First-principles data

| Formula | Symmetry | System | Functional | Remark | Result |
|---|---|---|---|---|---|
| Y2RhAl4Ge2 | I4/mmm | (101) surface, 8.1 Å film | HSE06 | - | calculated energy band gap 0.00 eV |
| Cd3PI3 | Pm | Ga atom occupying a Cd lattice site (site 2 of 3), 1/12 substitution | r2SCAN+rVV10 | - | net μ_spin per cell 1 Bohr magnetons; largest atomic spin magnetic moment 0.244 Bohr magnetons |
| ZrTiSe2Te2 | P2/m | nanosheet, 3 layers thick | r2SCAN+D3(BJ) | - | DOS near EF (about ±0.2 eV) 0.222 states/eV per atom |
| (001) AlVO4 surface | C2/m | 18.1 Å thick film | HSE06 | - | calculated energy band gap 3.60 eV |
| (001) TaW5Mo6 surface | Immm | 13.4 Å thick film | r2SCAN+SOC | - | calculated energy band gap 0.00 eV |
| Y5SnTe4 | I4/m | neutral H interstitial, 30-atom cell, from the pure elements | HSE06 | doubtful: it includes the strain energy of another functional's geometry | E_f 0.23 eV |
| In3Al5PAs7 | Pm | neutral Al antisite on the As site (site 7 of 7), pure-element reservoirs, 32-atom supercell | PBEsol | doubtful | E_f 3.06 eV |
| P2WO8 | C2/m | - | r2SCAN+rVV10 | - | calculated largest Eg near the Fermi energy 2.535 eV; calculated E_gap (HOMO-LUMO) 2.535 eV |